First-principles data

| crystal | case | theory | remark | average reaction energy from zero to this coverage [eV] |
|---|---|---|---|---|
| silicon (111) surface, initially bare with a (2×2) adatom and rest-atom structure, with 11.7 × 10¹⁴ Cl atoms/cm² adsorbed | reaction HCl(g) → Cl(surface) + 1/2 H2(g), 1.53 nm^2 surface supercell | r2SCAN+rVV10 | this method missed its lab check on metals; a rebuilt layer, which a real surface needn't reach | -1.42 |
| initially bare α-Al2O3(1-102), after replacing 1.6 O per nm² by S | reaction O(surface) + 1/2 S2(g) → S(surface) + 1/2 O2(g), 1.22 nm² cell | HSE06//r2SCAN+rVV10 | not checked against measurements | 2.26 |